Relaxed structures from a DFT study of the reaction O-TaCl4* + H2O → O-TaCl3(OH)* + HCl (co-reactant's ligand exchange; following O-H* + TaCl5 → O-TaCl4* + HCl; the grafted Ta is bonded to two O of the surface) on hydroxylated monoclinic HfO2(-111), with 2.3 terminal OH and 2.3 bridging OH per nm²

They can include metastable forms, forms that only their symmetry keeps from distorting, and reference structures, such as a clean host or a free molecule. Many lattices were held, and may come from another functional. Learned potentials proposed many of the starting structures, and made any amorphous part.

A slab (4 Cl, 11 H, 36 Hf, 78 O and 1 Ta atoms), relaxed in r2SCAN+rVV10 with the first 45 atoms held:
130
Lattice="11.8704 0 0 -4.9449 11.0328 0 0 0 27.5" pbc="T T F"
H 5.751 0.775 6.004
H 0.148 4.439 6
H 6.411 8.122 6.001
O 6.536 0.742 6.556
O 0.933 4.409 6.553
O 7.196 8.091 6.554
H 7.313 2.317 6.789
H 1.708 5.995 6.787
H -3.897 9.674 6.787
O 7.827 3.063 7.194
O 2.221 6.74 7.193
O -3.384 10.418 7.194
O 10.59 0.437 7.717
O 4.985 4.115 7.717
O -0.62 7.793 7.717
O 4.18 0.523 7.891
O -1.425 4.201 7.891
O 4.84 7.878 7.891
O 1.743 1.992 8.309
Hf 9.5 2.307 8.263
O 8.008 5.67 8.308
Hf 3.895 5.984 8.263
O 2.403 9.348 8.307
Hf -1.71 9.662 8.263
Hf 6.26 0.164 8.485
O 8.253 0.694 8.528
Hf 3.756 2.563 8.468
Hf 0.655 3.841 8.484
O 2.648 4.372 8.528
Hf -1.849 6.241 8.467
Hf 6.92 7.519 8.484
O -2.957 8.05 8.527
Hf 4.416 9.918 8.467
Hf 0.508 0.409 8.787
Hf 6.774 4.087 8.787
Hf 1.168 7.764 8.787
O 5.817 2.115 9.188
O 0.213 5.793 9.187
O 6.478 9.47 9.187
O -0.555 2.245 9.378
O 5.71 5.923 9.378
O 0.105 9.6 9.378
O 8.502 3.201 9.728
O 2.897 6.879 9.728
O -2.708 10.556 9.728
O 3.697 2.752 10.429
O -1.906 6.456 10.44
O 4.364 10.124 10.431
O 6.601 0.145 10.785
O 1.006 3.823 10.779
O 7.285 7.515 10.797
O 0.209 0.291 10.941
O 6.476 3.983 10.936
O 0.86 7.659 10.941
Hf 5.494 1.977 11.288
Hf -0.122 5.662 11.301
Hf 6.154 9.334 11.291
Hf -0.266 2.277 11.537
Hf 6 5.966 11.536
O 4.225 0.41 11.639
O -1.383 4.086 11.591
O 4.883 7.772 11.589
Hf 0.381 9.634 11.581
O 9.631 1.677 11.676
Hf 8.515 3.491 11.747
O 4.024 5.37 11.668
Hf 2.901 7.18 11.743
O -1.596 9.031 11.678
Hf -2.691 10.841 11.756
Hf 8.357 0.12 11.971
Hf 2.757 3.808 11.957
Hf -2.834 7.46 12.016
O 2.412 9.166 12.342
O 1.779 1.779 12.352
O 8.042 5.476 12.355
O 7.236 1.947 12.487
O 1.633 5.636 12.483
O -3.977 9.311 12.54
O 4.556 3.025 12.813
O 5.192 10.329 12.841
O -1.067 6.65 12.873
O -0.269 2.571 13.555
O 6.015 6.271 13.563
O 0.307 9.83 13.634
O 8.811 3.502 13.897
O 3.224 7.202 13.889
O 2.423 3.687 14.029
O -2.366 10.839 13.984
O -3.141 7.367 14.136
O 3.086 11.024 14.064
Hf 1.471 1.708 14.486
Hf 7.744 5.348 14.483
Hf 2.118 9.033 14.475
O 5.595 1.409 14.724
Hf 7.602 1.929 14.792
Hf 4.495 3.263 14.767
O -0.002 5.049 14.761
Hf 1.999 5.604 14.774
O 6.271 8.773 14.814
Hf -3.661 9.333 14.773
Hf 5.129 10.577 14.801
O 0.213 0.129 14.881
O 6.517 3.766 14.939
Hf -1.08 6.813 14.888
O 0.918 7.428 14.905
Hf -1.261 3.446 15.042
Hf 4.997 7.161 15.026
Hf -0.565 10.929 15.142
O 9.665 1.562 15.395
O 4.063 5.265 15.367
O 3.268 1.762 15.485
O -2.358 5.274 15.549
O 3.924 9.007 15.544
O -1.67 8.836 15.687
O 6.641 6.314 16.035
O 1.179 10.06 16.031
O 0.431 2.699 16.075
H 0.952 3.453 16.479
H 1.662 10.756 16.538
O 7.304 1.393 16.721
O 1.744 4.945 16.679
H 7.088 6.532 16.88
O -3.804 9.332 16.879
H 8.055 1.407 17.322
H 2.509 4.914 17.259
Cl -0.466 7.126 17.6
Ta -2.293 8.739 17.691
Cl -1.102 10.921 17.672
Cl 8.374 6.799 18.396
Cl -2.343 9.341 19.933

A slab (4 Cl, 11 H, 36 Hf, 78 O and 1 Ta atoms), relaxed in r2SCAN+rVV10 with the first 45 atoms held:
130
Lattice="11.8704 0 0 -4.9449 11.0328 0 0 0 27.5" pbc="T T F"
H 5.751 0.775 6.004
H 0.148 4.439 6
H 6.411 8.122 6.001
O 6.536 0.742 6.556
O 0.933 4.409 6.553
O 7.196 8.091 6.554
H 7.313 2.317 6.789
H 1.708 5.995 6.787
H -3.897 9.674 6.787
O 7.827 3.063 7.194
O 2.221 6.74 7.193
O -3.384 10.418 7.194
O 10.59 0.437 7.717
O 4.985 4.115 7.717
O -0.62 7.793 7.717
O 4.18 0.523 7.891
O -1.425 4.201 7.891
O 4.84 7.878 7.891
O 1.743 1.992 8.309
Hf 9.5 2.307 8.263
O 8.008 5.67 8.308
Hf 3.895 5.984 8.263
O 2.403 9.348 8.307
Hf -1.71 9.662 8.263
Hf 6.26 0.164 8.485
O 8.253 0.694 8.528
Hf 3.756 2.563 8.468
Hf 0.655 3.841 8.484
O 2.648 4.372 8.528
Hf -1.849 6.241 8.467
Hf 6.92 7.519 8.484
O -2.957 8.05 8.527
Hf 4.416 9.918 8.467
Hf 0.508 0.409 8.787
Hf 6.774 4.087 8.787
Hf 1.168 7.764 8.787
O 5.817 2.115 9.188
O 0.213 5.793 9.187
O 6.478 9.47 9.187
O -0.555 2.245 9.378
O 5.71 5.923 9.378
O 0.105 9.6 9.378
O 8.502 3.201 9.728
O 2.897 6.879 9.728
O -2.708 10.556 9.728
O 3.696 2.758 10.431
O -1.905 6.454 10.439
O 4.364 10.126 10.431
O 6.601 0.147 10.785
O 1.008 3.821 10.781
O 7.284 7.515 10.795
O 0.21 0.291 10.941
O 6.475 3.983 10.936
O 0.86 7.659 10.941
Hf 5.492 1.979 11.288
Hf -0.118 5.66 11.3
Hf 6.152 9.334 11.29
Hf -0.265 2.277 11.537
Hf 5.999 5.967 11.536
O 4.225 0.41 11.636
O -1.381 4.085 11.59
O 4.88 7.772 11.582
Hf 0.381 9.634 11.581
O 9.632 1.677 11.677
Hf 8.516 3.491 11.746
O 4.024 5.37 11.676
Hf 2.899 7.18 11.745
O -1.595 9.028 11.677
Hf -2.689 10.839 11.753
Hf 8.357 0.121 11.97
Hf 2.756 3.81 11.968
Hf -2.836 7.458 12.011
O 2.411 9.169 12.34
O 1.782 1.777 12.352
O 8.044 5.474 12.352
O 7.237 1.949 12.487
O 1.632 5.636 12.483
O -3.977 9.311 12.538
O 4.549 3.019 12.818
O 5.191 10.329 12.84
O -1.068 6.643 12.872
O -0.264 2.573 13.558
O 6.032 6.295 13.557
O 0.305 9.829 13.635
O 8.82 3.504 13.896
O 3.22 7.217 13.892
O 2.407 3.681 14.047
O -2.362 10.834 13.981
O -3.139 7.369 14.128
O 3.09 11.026 14.064
Hf 1.482 1.7 14.477
Hf 7.744 5.35 14.48
Hf 2.12 9.035 14.475
O 5.603 1.402 14.726
Hf 7.607 1.929 14.794
Hf 4.498 3.26 14.773
O -0.002 5.052 14.786
Hf 2.014 5.612 14.793
O 6.27 8.774 14.809
Hf -3.665 9.332 14.762
Hf 5.13 10.577 14.8
O 0.214 0.132 14.874
O 6.525 3.763 14.929
Hf -1.08 6.816 14.878
O 0.912 7.431 14.9
Hf -1.26 3.45 15.036
Hf 4.997 7.159 15.025
Hf -0.56 10.93 15.145
O 4.091 5.249 15.286
O 9.673 1.566 15.399
O 3.27 1.748 15.485
O 3.927 9.012 15.544
O -2.358 5.279 15.55
O -1.69 8.827 15.701
O 6.641 6.314 16.032
O 1.182 10.057 16.033
O 0.446 2.697 16.085
H 0.999 3.396 16.501
H 1.665 10.752 16.542
O 7.31 1.391 16.722
O 1.888 5.151 16.736
H 7.076 6.512 16.885
O -3.832 9.35 16.875
H 8.059 1.405 17.325
H 1.178 5.468 17.304
Cl -0.43 7.19 17.646
Ta -2.329 8.762 17.692
Cl -1.091 10.912 17.681
Cl 8.405 6.782 18.374
Cl -2.481 9.407 19.914

A slab (4 Cl, 11 H, 36 Hf, 78 O and 1 Ta atoms), relaxed in r2SCAN+rVV10 with the first 45 atoms held:
130
Lattice="11.8704 0 0 -4.9449 11.0328 0 0 0 27.5" pbc="T T F"
H 5.751 0.775 6.004
H 0.148 4.439 6
H 6.411 8.122 6.001
O 6.536 0.742 6.556
O 0.933 4.409 6.553
O 7.196 8.091 6.554
H 7.313 2.317 6.789
H 1.708 5.995 6.787
H -3.897 9.674 6.787
O 7.827 3.063 7.194
O 2.221 6.74 7.193
O -3.384 10.418 7.194
O 10.59 0.437 7.717
O 4.985 4.115 7.717
O -0.62 7.793 7.717
O 4.18 0.523 7.891
O -1.425 4.201 7.891
O 4.84 7.878 7.891
O 1.743 1.992 8.309
Hf 9.5 2.307 8.263
O 8.008 5.67 8.308
Hf 3.895 5.984 8.263
O 2.403 9.348 8.307
Hf -1.71 9.662 8.263
Hf 6.26 0.164 8.485
O 8.253 0.694 8.528
Hf 3.756 2.563 8.468
Hf 0.655 3.841 8.484
O 2.648 4.372 8.528
Hf -1.849 6.241 8.467
Hf 6.92 7.519 8.484
O -2.957 8.05 8.527
Hf 4.416 9.918 8.467
Hf 0.508 0.409 8.787
Hf 6.774 4.087 8.787
Hf 1.168 7.764 8.787
O 5.817 2.115 9.188
O 0.213 5.793 9.187
O 6.478 9.47 9.187
O -0.555 2.245 9.378
O 5.71 5.923 9.378
O 0.105 9.6 9.378
O 8.502 3.201 9.728
O 2.897 6.879 9.728
O -2.708 10.556 9.728
O 3.708 2.773 10.437
O -1.894 6.474 10.43
O 4.361 10.137 10.43
O 6.614 0.169 10.801
O 1.016 3.813 10.793
O 7.282 7.528 10.78
O 0.208 0.3 10.95
O 6.469 3.973 10.945
O 0.858 7.661 10.941
Hf 5.496 1.985 11.289
Hf -0.108 5.654 11.289
Hf 6.154 9.334 11.276
O -1.385 4.087 11.531
Hf 5.995 5.974 11.529
O 4.221 0.414 11.585
Hf -0.281 2.287 11.59
O 4.873 7.765 11.553
Hf 0.387 9.649 11.578
O 9.618 1.675 11.694
Hf 8.524 3.511 11.73
O 4.031 5.348 11.709
Hf 2.898 7.167 11.748
O -1.576 9.041 11.713
Hf -2.69 10.854 11.76
Hf 8.357 0.112 11.994
Hf 2.748 3.794 11.988
Hf -2.837 7.476 11.984
O 8.041 5.504 12.305
O 2.407 9.154 12.332
O 1.769 1.782 12.374
O 1.625 5.628 12.488
O -3.976 9.323 12.525
O 7.242 1.961 12.557
O 5.168 10.281 12.83
O 4.529 2.92 12.859
O -1.073 6.62 12.854
O 6.042 6.336 13.541
O -0.279 2.627 13.606
O 0.374 9.986 13.635
O 8.889 3.585 13.817
O 3.223 7.205 13.891
O -2.328 10.839 13.985
O 2.41 3.693 14.071
O -3.127 7.4 14.089
O 3.046 11.003 14.092
Hf 7.768 5.394 14.431
Hf 1.441 1.722 14.489
Hf 2.149 9.035 14.466
Hf 7.709 2.028 14.726
O 6.523 3.811 14.738
O 0.229 0.109 14.848
Hf 4.517 3.273 14.796
Hf 1.993 5.607 14.813
Hf -1.069 6.834 14.834
O 0.904 7.443 14.849
O 6.306 8.733 14.835
Hf -3.637 9.341 14.754
Hf 5.143 10.515 14.779
O -0.023 5.051 14.892
Hf 5.002 7.139 15.034
O 5.747 1.466 15.134
O 9.719 1.44 15.151
Hf -1.376 3.458 15.189
Hf -0.529 10.966 15.18
O 4.103 5.236 15.303
O 3.281 1.744 15.46
O -2.368 5.39 15.536
O 3.931 8.963 15.555
O -1.674 8.836 15.716
O 6.648 6.259 16.044
O 0.404 2.661 16.134
O 1.141 9.934 16.078
O 8.606 3.048 16.421
H 0.946 3.324 16.599
O 1.938 5.302 16.779
H 7.128 6.564 16.836
H 8.184 3.789 16.872
O -3.822 9.354 16.876
H 1.004 9.408 16.879
H 1.191 5.59 17.316
Ta -2.32 8.794 17.708
Cl -1.088 10.953 17.713
Cl -0.235 7.463 17.794
Cl 8.585 6.719 18.298
Cl -2.613 9.46 19.906

A slab (4 Cl, 13 H, 36 Hf, 79 O and 1 Ta atoms), relaxed in r2SCAN+rVV10 with the first 45 atoms held:
133
Lattice="11.8704 0 0 -4.9449 11.0328 0 0 0 27.5" pbc="T T F"
H 5.751 0.775 6.004
H 0.148 4.439 6
H 6.411 8.122 6.001
O 6.536 0.742 6.556
O 0.933 4.409 6.553
O 7.196 8.091 6.554
H 7.313 2.317 6.789
H 1.708 5.995 6.787
H -3.897 9.674 6.787
O 7.827 3.063 7.194
O 2.221 6.74 7.193
O -3.384 10.418 7.194
O 10.59 0.437 7.717
O 4.985 4.115 7.717
O -0.62 7.793 7.717
O 4.18 0.523 7.891
O -1.425 4.201 7.891
O 4.84 7.878 7.891
O 1.743 1.992 8.309
Hf 9.5 2.307 8.263
O 8.008 5.67 8.308
Hf 3.895 5.984 8.263
O 2.403 9.348 8.307
Hf -1.71 9.662 8.263
Hf 6.26 0.164 8.485
O 8.253 0.694 8.528
Hf 3.756 2.563 8.468
Hf 0.655 3.841 8.484
O 2.648 4.372 8.528
Hf -1.849 6.241 8.467
Hf 6.92 7.519 8.484
O -2.957 8.05 8.527
Hf 4.416 9.918 8.467
Hf 0.508 0.409 8.787
Hf 6.774 4.087 8.787
Hf 1.168 7.764 8.787
O 5.817 2.115 9.188
O 0.213 5.793 9.187
O 6.478 9.47 9.187
O -0.555 2.245 9.378
O 5.71 5.923 9.378
O 0.105 9.6 9.378
O 8.502 3.201 9.728
O 2.897 6.879 9.728
O -2.708 10.556 9.728
O 3.711 2.763 10.429
O -1.896 6.487 10.439
O 4.36 10.13 10.43
O 6.615 0.159 10.798
O 1.009 3.824 10.794
O 7.292 7.526 10.789
O 6.476 3.98 10.946
O 0.861 7.667 10.94
O 0.203 0.291 10.952
Hf 5.502 1.978 11.285
Hf -0.132 5.671 11.312
Hf 6.166 9.33 11.276
O -1.395 4.089 11.525
Hf 6.001 5.981 11.526
O 4.876 7.766 11.542
O 4.222 0.414 11.599
Hf -0.284 2.287 11.574
Hf 0.386 9.648 11.586
O 9.615 1.668 11.689
Hf 8.52 3.507 11.73
O 4.032 5.357 11.7
Hf 2.904 7.185 11.738
O -1.573 9.044 11.709
Hf -2.693 10.844 11.764
Hf 8.356 0.104 11.993
Hf 2.754 3.797 11.95
Hf -2.814 7.475 12.028
O 8.04 5.512 12.326
O 1.774 1.779 12.353
O 2.395 9.156 12.35
O 7.235 1.95 12.548
O 1.633 5.646 12.485
O -3.973 9.309 12.541
O 4.545 2.943 12.834
O 5.148 10.242 12.833
O -1.07 6.634 12.891
O 6.027 6.351 13.548
O -0.288 2.627 13.576
O 0.365 9.98 13.656
O 8.865 3.557 13.806
O 3.226 7.205 13.881
O 2.426 3.708 14.015
O -2.317 10.818 13.993
O 3.039 11.001 14.099
O -3.096 7.427 14.167
Hf 7.755 5.388 14.431
Hf 1.42 1.73 14.457
Hf 2.128 9.039 14.492
O 0.21 0.119 14.726
Hf 7.702 2.021 14.725
O 6.51 3.825 14.745
Hf 1.973 5.606 14.708
Hf 4.51 3.292 14.765
O -0.021 5.02 14.776
Hf -3.626 9.363 14.795
Hf 5.14 10.513 14.774
O 0.918 7.435 14.898
O 6.32 8.738 14.916
Hf -1.078 6.805 14.962
Hf 4.999 7.15 15.043
O 9.721 1.433 15.139
O 5.731 1.492 15.116
Hf -1.381 3.443 15.165
Hf -0.535 10.985 15.186
O 3.273 1.778 15.38
O 4.05 5.266 15.375
O 9.472 5.324 15.499
O 3.919 8.956 15.56
O -1.631 8.895 15.894
O 0.392 2.651 16.099
O 6.641 6.251 16.079
O 1.117 9.967 16.106
O 8.586 3.012 16.42
H 0.921 3.363 16.527
O 1.746 5.017 16.695
H 7.16 6.656 16.794
H 8.162 3.756 16.863
O -3.83 9.705 16.854
H 0.429 5.774 17.045
O -0.447 6.267 17.044
H 1.004 9.552 16.978
H 2.524 5.037 17.26
Cl 3.77 0.324 17.701
H -0.359 6.949 17.746
Ta -2.37 9.216 17.816
Cl -3.095 7.031 18.24
Cl -0.124 8.577 18.796
Cl -3.132 9.986 19.86

A slab (4 Cl, 13 H, 36 Hf, 79 O and 1 Ta atoms), relaxed in r2SCAN+rVV10 with the first 45 atoms held:
133
Lattice="11.8704 0 0 -4.9449 11.0328 0 0 0 27.5" pbc="T T F"
H 5.751 0.775 6.004
H 0.148 4.439 6
H 6.411 8.122 6.001
O 6.536 0.742 6.556
O 0.933 4.409 6.553
O 7.196 8.091 6.554
H 7.313 2.317 6.789
H 1.708 5.995 6.787
H -3.897 9.674 6.787
O 7.827 3.063 7.194
O 2.221 6.74 7.193
O -3.384 10.418 7.194
O 10.59 0.437 7.717
O 4.985 4.115 7.717
O -0.62 7.793 7.717
O 4.18 0.523 7.891
O -1.425 4.201 7.891
O 4.84 7.878 7.891
O 1.743 1.992 8.309
Hf 9.5 2.307 8.263
O 8.008 5.67 8.308
Hf 3.895 5.984 8.263
O 2.403 9.348 8.307
Hf -1.71 9.662 8.263
Hf 6.26 0.164 8.485
O 8.253 0.694 8.528
Hf 3.756 2.563 8.468
Hf 0.655 3.841 8.484
O 2.648 4.372 8.528
Hf -1.849 6.241 8.467
Hf 6.92 7.519 8.484
O -2.957 8.05 8.527
Hf 4.416 9.918 8.467
Hf 0.508 0.409 8.787
Hf 6.774 4.087 8.787
Hf 1.168 7.764 8.787
O 5.817 2.115 9.188
O 0.213 5.793 9.187
O 6.478 9.47 9.187
O -0.555 2.245 9.378
O 5.71 5.923 9.378
O 0.105 9.6 9.378
O 8.502 3.201 9.728
O 2.897 6.879 9.728
O -2.708 10.556 9.728
O 3.707 2.778 10.435
O -1.896 6.48 10.431
O 4.368 10.135 10.43
O 6.617 0.168 10.791
O 1.016 3.835 10.804
O 7.287 7.519 10.787
O 0.208 0.301 10.95
O 6.466 3.977 10.945
O 0.863 7.658 10.948
Hf 5.495 1.979 11.287
Hf -0.127 5.666 11.298
Hf 6.17 9.333 11.278
O -1.394 4.084 11.519
Hf 5.992 5.976 11.532
O 4.877 7.768 11.548
O 4.214 0.415 11.566
Hf -0.283 2.294 11.578
Hf 0.392 9.654 11.579
O 9.623 1.676 11.693
Hf 8.515 3.506 11.732
O 4.019 5.356 11.706
Hf 2.907 7.187 11.742
O -1.566 9.036 11.732
Hf -2.693 10.846 11.764
Hf 8.361 0.113 11.986
Hf 2.752 3.791 11.981
Hf -2.826 7.471 12.009
O 8.024 5.505 12.323
O 2.419 9.162 12.326
O 1.763 1.787 12.363
O 7.229 1.951 12.545
O 1.623 5.648 12.538
O -3.97 9.312 12.528
O 5.189 10.284 12.829
O 4.524 2.928 12.855
O -1.097 6.567 12.863
O -0.259 2.665 13.602
O 5.993 6.317 13.562
O 0.405 10.044 13.608
O 8.866 3.531 13.804
O 3.246 7.217 13.887
O -2.351 10.867 13.967
O 2.407 3.719 14.064
O -3.117 7.403 14.134
O 3.068 11.014 14.077
Hf 7.751 5.381 14.43
Hf 1.453 1.717 14.475
Hf 2.143 9.077 14.469
Hf 7.693 2.014 14.736
O 6.507 3.822 14.746
Hf 1.979 5.665 14.71
Hf 4.51 3.282 14.794
O 0.881 7.48 14.763
Hf -3.586 9.335 14.82
Hf 5.166 10.507 14.778
O 0.259 0.095 14.934
Hf -1.085 6.861 14.893
O 6.33 8.728 14.869
O 5.733 1.506 15.142
O 0.06 5.058 15.051
Hf 5.014 7.157 15.068
O 9.729 1.426 15.17
Hf -1.381 3.435 15.168
Hf -0.546 10.957 15.179
O 3.277 1.771 15.424
O 3.983 5.242 15.438
O -2.372 5.293 15.44
O 3.942 8.976 15.55
O -1.479 8.94 15.614
O 1.184 10.027 16.046
O 0.364 2.59 16.15
O 6.654 6.256 16.067
O 8.596 3.022 16.43
H 0.265 1.94 16.857
H 8.161 3.757 16.88
O 2.03 6.331 16.87
H 7.127 6.525 16.886
O -3.632 9.122 16.876
H 1.094 9.6 16.93
O -1.289 6.902 17.042
H -1.75 6.13 17.403
H 1.415 6.947 17.356
H 2.622 5.922 17.512
Cl 3.613 0.004 17.62
Ta -2.088 8.619 17.724
Cl 0.486 8.487 18.491
Cl 8.348 6.727 18.618
Cl -2.43 9.334 19.913

A slab (4 Cl, 13 H, 36 Hf, 79 O and 1 Ta atoms), relaxed in r2SCAN+rVV10 with the first 45 atoms held:
133
Lattice="11.8704 0 0 -4.9449 11.0328 0 0 0 27.5" pbc="T T F"
H 5.751 0.775 6.004
H 0.148 4.439 6
H 6.411 8.122 6.001
O 6.536 0.742 6.556
O 0.933 4.409 6.553
O 7.196 8.091 6.554
H 7.313 2.317 6.789
H 1.708 5.995 6.787
H -3.897 9.674 6.787
O 7.827 3.063 7.194
O 2.221 6.74 7.193
O -3.384 10.418 7.194
O 10.59 0.437 7.717
O 4.985 4.115 7.717
O -0.62 7.793 7.717
O 4.18 0.523 7.891
O -1.425 4.201 7.891
O 4.84 7.878 7.891
O 1.743 1.992 8.309
Hf 9.5 2.307 8.263
O 8.008 5.67 8.308
Hf 3.895 5.984 8.263
O 2.403 9.348 8.307
Hf -1.71 9.662 8.263
Hf 6.26 0.164 8.485
O 8.253 0.694 8.528
Hf 3.756 2.563 8.468
Hf 0.655 3.841 8.484
O 2.648 4.372 8.528
Hf -1.849 6.241 8.467
Hf 6.92 7.519 8.484
O -2.957 8.05 8.527
Hf 4.416 9.918 8.467
Hf 0.508 0.409 8.787
Hf 6.774 4.087 8.787
Hf 1.168 7.764 8.787
O 5.817 2.115 9.188
O 0.213 5.793 9.187
O 6.478 9.47 9.187
O -0.555 2.245 9.378
O 5.71 5.923 9.378
O 0.105 9.6 9.378
O 8.502 3.201 9.728
O 2.897 6.879 9.728
O -2.708 10.556 9.728
O 3.705 2.77 10.434
O -1.888 6.476 10.43
O 4.359 10.131 10.427
O 6.612 0.168 10.794
O 1.019 3.817 10.798
O 7.28 7.527 10.786
O 0.207 0.299 10.947
O 6.466 3.977 10.948
O 0.86 7.658 10.943
Hf 5.498 1.984 11.281
Hf -0.105 5.653 11.283
Hf 6.156 9.334 11.274
O -1.383 4.087 11.522
O 4.219 0.411 11.581
Hf -0.283 2.287 11.59
Hf 5.989 5.978 11.568
O 4.873 7.766 11.559
Hf 0.387 9.649 11.575
O 9.621 1.678 11.693
Hf 8.521 3.516 11.726
O 4.022 5.35 11.714
Hf 2.907 7.175 11.749
O -1.572 9.034 11.718
Hf -2.69 10.845 11.761
Hf 8.356 0.118 11.98
Hf 2.749 3.789 11.985
Hf -2.842 7.473 11.981
O 8.046 5.508 12.297
O 2.406 9.158 12.327
O 1.767 1.768 12.373
O 7.24 1.967 12.543
O 1.627 5.638 12.506
O -3.979 9.321 12.528
O 4.522 2.912 12.843
O 5.167 10.284 12.815
O -1.073 6.592 12.855
O -0.272 2.646 13.61
O 6.029 6.311 13.58
O 0.373 9.999 13.628
O 8.893 3.577 13.809
O 3.237 7.23 13.92
O -2.324 10.819 14.001
O 2.386 3.681 14.061
O -3.118 7.406 14.08
O 3.041 11.025 14.066
Hf 7.757 5.394 14.42
Hf 1.448 1.713 14.482
Hf 2.145 9.058 14.46
Hf 7.715 2.031 14.718
O 6.529 3.796 14.742
O 0.234 0.1 14.828
Hf 4.525 3.261 14.774
Hf 2.016 5.624 14.76
Hf -1.062 6.831 14.819
O 0.897 7.459 14.82
Hf -3.646 9.322 14.771
Hf 5.147 10.534 14.759
O 6.294 8.734 14.866
O 0.026 5.061 15.004
O 5.752 1.456 15.125
O 9.72 1.45 15.152
Hf -1.376 3.463 15.19
O 4.083 5.19 15.238
Hf 4.982 7.162 15.157
Hf -0.523 10.97 15.179
O 3.279 1.748 15.455
O -2.349 5.378 15.503
O 3.915 9.052 15.545
O -1.656 8.782 15.75
O 6.718 6.262 16.027
O 0.379 2.598 16.142
O 1.125 9.935 16.084
O 8.616 3.054 16.422
H 0.898 3.156 16.736
O 2.1 5.651 16.814
H 0.94 9.364 16.849
H 8.189 3.8 16.86
H 7.116 6.481 16.884
O -3.809 9.355 16.89
H 3.373 6.366 17.205
O 4.222 6.969 17.235
H 1.331 5.991 17.292
H 3.933 7.824 17.578
Ta -2.297 8.813 17.722
Cl -1.128 10.999 17.707
Cl -0.066 7.706 18.002
Cl 8.775 6.667 18.242
Cl -2.683 9.472 19.911

A slab (4 Cl, 13 H, 36 Hf, 79 O and 1 Ta atoms), relaxed in r2SCAN+rVV10 with the first 45 atoms held:
133
Lattice="11.8704 0 0 -4.9449 11.0328 0 0 0 27.5" pbc="T T F"
H 5.751 0.775 6.004
H 0.148 4.439 6
H 6.411 8.122 6.001
O 6.536 0.742 6.556
O 0.933 4.409 6.553
O 7.196 8.091 6.554
H 7.313 2.317 6.789
H 1.708 5.995 6.787
H -3.897 9.674 6.787
O 7.827 3.063 7.194
O 2.221 6.74 7.193
O -3.384 10.418 7.194
O 10.59 0.437 7.717
O 4.985 4.115 7.717
O -0.62 7.793 7.717
O 4.18 0.523 7.891
O -1.425 4.201 7.891
O 4.84 7.878 7.891
O 1.743 1.992 8.309
Hf 9.5 2.307 8.263
O 8.008 5.67 8.308
Hf 3.895 5.984 8.263
O 2.403 9.348 8.307
Hf -1.71 9.662 8.263
Hf 6.26 0.164 8.485
O 8.253 0.694 8.528
Hf 3.756 2.563 8.468
Hf 0.655 3.841 8.484
O 2.648 4.372 8.528
Hf -1.849 6.241 8.467
Hf 6.92 7.519 8.484
O -2.957 8.05 8.527
Hf 4.416 9.918 8.467
Hf 0.508 0.409 8.787
Hf 6.774 4.087 8.787
Hf 1.168 7.764 8.787
O 5.817 2.115 9.188
O 0.213 5.793 9.187
O 6.478 9.47 9.187
O -0.555 2.245 9.378
O 5.71 5.923 9.378
O 0.105 9.6 9.378
O 8.502 3.201 9.728
O 2.897 6.879 9.728
O -2.708 10.556 9.728
O 3.705 2.774 10.434
O -1.887 6.48 10.43
O 4.362 10.134 10.427
O 6.615 0.169 10.793
O 1.02 3.819 10.798
O 7.28 7.528 10.786
O 0.207 0.301 10.948
O 6.466 3.978 10.949
O 0.858 7.658 10.944
Hf 5.499 1.985 11.279
Hf -0.105 5.653 11.282
Hf 6.157 9.335 11.274
O -1.384 4.085 11.513
O 4.217 0.411 11.569
Hf -0.283 2.289 11.591
Hf 5.987 5.98 11.57
O 4.873 7.766 11.555
Hf 0.389 9.651 11.574
O 9.624 1.678 11.698
Hf 8.521 3.516 11.725
O 4.022 5.35 11.716
Hf 2.906 7.175 11.75
O -1.569 9.033 11.727
Hf -2.688 10.847 11.76
Hf 8.358 0.117 11.982
Hf 2.748 3.792 11.986
Hf -2.843 7.473 11.981
O 8.044 5.508 12.295
O 2.408 9.159 12.324
O 1.766 1.772 12.371
O 7.24 1.968 12.543
O 1.624 5.638 12.509
O -3.977 9.321 12.527
O 4.52 2.91 12.84
O 5.166 10.275 12.82
O -1.086 6.572 12.857
O -0.265 2.669 13.612
O 6.03 6.32 13.584
O 0.383 10.026 13.621
O 8.897 3.578 13.807
O 3.242 7.222 13.914
O -2.314 10.827 13.998
O 2.388 3.689 14.066
O -3.117 7.412 14.087
O 3.045 11.028 14.067
Hf 7.757 5.393 14.412
Hf 1.453 1.718 14.477
Hf 2.148 9.058 14.455
Hf 7.72 2.032 14.716
O 6.531 3.801 14.738
O 0.235 0.103 14.792
Hf 4.525 3.262 14.769
Hf 2.023 5.644 14.764
Hf -1.066 6.835 14.817
O 0.878 7.473 14.761
Hf -3.635 9.333 14.768
Hf 5.148 10.53 14.764
O 6.311 8.734 14.895
O 5.755 1.467 15.132
O 9.723 1.45 15.149
O 0.041 5.074 15.058
Hf -1.373 3.467 15.193
O 4.086 5.184 15.249
Hf 4.986 7.177 15.168
Hf -0.512 10.976 15.176
O 3.28 1.752 15.456
O -2.351 5.376 15.496
O 3.916 9.034 15.517
O -1.637 8.788 15.756
O 0.369 2.571 16.139
O 6.731 6.24 16.051
O 1.132 9.939 16.073
O 8.62 3.059 16.421
H 0.862 3.03 16.828
H 8.195 3.813 16.847
O 2.17 5.956 16.791
H 7.242 6.599 16.796
O -3.778 9.424 16.882
H 0.995 9.414 16.88
H 1.414 6.358 17.245
H 3.444 6.555 17.229
O 4.405 6.971 17.292
Cl 3.848 0.014 17.715
H 4.949 6.29 17.706
Ta -2.275 8.877 17.731
Cl -0.045 7.819 18.101
Cl 8.8 6.718 18.22
Cl -2.724 9.534 19.908
